Calculated properties

## lithium iron nitride Li$_{6}$FeN$_{4}$ in P4$_{2}$/nmc, No. 137
r²SCAN + spin-orbit coupling results
Fe orbital moment for magnetization along the c axis: -0.006 μ_B
N orbital moment for magnetization along the c axis: 0.003 μ_B
orbital moment of Fe for a-axis magnetisation: -0.006 μ_B
orbital moment of N for a-axis magnetisation: 0.002 μ_B